| Formula | System | Functional | Remark | Quadrupole coupling C_Q of ⁶⁷Zn [MHz] | Field-gradient asymmetry η |
|---|---|---|---|---|---|
| amorphous InGaZnO4 of low density (5.53 g/cm³) | Zn atom (with a share of the trapped electrons; neighbours O at 1.97, 2.17 and 2.19 Å; nearest metal Zn at 2.43 Å; 3.58 Å from the defect) at interstitial H (charge -1; as a hydroxyl; nearest metals Zn at 2.6 Å, In at 2.8 Å, Ga at 2.9 Å, Ga at 2.9 Å and In at 3.1 Å) | r2SCAN | such values missed their lab check; a learned potential made the glass; it may ionize in a larger cell; metals trap two of the electrons, and in HSE06 such forms are almost never as stable as charge +1 | -27.2 | 0.22 |